Simulation summary

Formula & Symmetry & Case & Method & Remark & Result \\
\hline
K3Cu3As2 & R-3m & neutral V_{Cu}, 32-site supercell & HLE17 & - & calculated widest gap in the density of states around EF 1.614 eV; calculated gap between the highest occupied and lowest unoccupied levels 0.000 eV \\
CsAuTeSe2 & C2/c & - & OFR2 & doubtful: it includes the strain energy of another functional's geometry & formation enthalpy -0.50 eV per atom \\
Pb4SSe3 & P4/mmm & - & HSE06 & - & a-axis length 4.335 Å; c lattice constant 12.22 Å; ρ 7.938 g cm⁻³; mean nearest-neighbour (NN) spacing 3.029 Å; average distance between Se and its 6 nearest neighbours 3.069 Å \\
Ba2IrCu & R3m & Ag_{Cu}, 1 out of 7 & PBEsol & - & electronic DOS in a window of about ±0.4 eV centered on the Fermi energy 0.666 states/eV per atom \\
Zr4PN2 & Cmcm & C substituting for N, 1 in 8 & LDA & doubtful: it includes the strain energy of another functional's geometry & substitutional energy 2.41 eV \\
InTe & Fm-3m & W substituting for In, 1 in 16 & PET-MAD-S 1.6 (machine-learned potential) & - & substitutional energy 2.53 eV \\
Rb2TeBrCl3I2 & Cm & - & PET-MAD-S 1.6 (machine-learned potential) & - & atomic volume 36.8 A^3/atom \\
Y4C2Te & P21/m & neutral V_{Te}, 28-site supercell & LDA & - & electronic DOS in a window of about ±0.4 eV centered on the Fermi energy 0.610 states/eV per atom \\
Ta4WC5 & I4/mmm & - & MACE-MPA-0 (machine-learned potential) & without LO-TO splitting & top zone-centre optical mode 587 1/cm \\
NiGa4Al & I4/mcm & In_{Ga}, 1 out of 16 & r2SCAN+SOC & doubtful & electronic DOS in a window of about ±0.4 eV centered on the Fermi energy 0.202 states/eV per atom \\
Mn2AlO6 & P-31m & - & MACE-MPA-0 (machine-learned potential) & without LO-TO splitting & top zone-centre optical mode 638 1/cm \\
MgHgSi2P4 & I-4 & Ag_{Mg}, 1 out of 8 & r2SCAN+D3(BJ) & - & net magnetic moment of the simulation cell (spin only) 0.965 μB; maximum local spin moment 0.120 μB \\